First-principles data

Task: estimate the ωB97X-D3(BJ) result for the transition state of the gas-phase protolysis SiH(N(CH3)2)3 + N2H4 → SiH(N(CH3)2)2(NHNH2) + HN(CH3)2 (singlet pathway).
Answer: H-N distance (forming bond) 1.25 Å and H-N Mayer bond order (forming bond) 0.50

Q: What does ωB97X-D3(BJ) give for the product-side complex of the gas-phase protolysis Hf(N(CH3)2)4 + HCOOH = Hf(N(CH3)2)3(HCOO) + HN(CH3)2 (2S+1 = 1)?
A: The H-N distance (bond that the reaction forms) is 1.02 Å and the H-N Mayer bond order (bond that the reaction forms) is 0.94.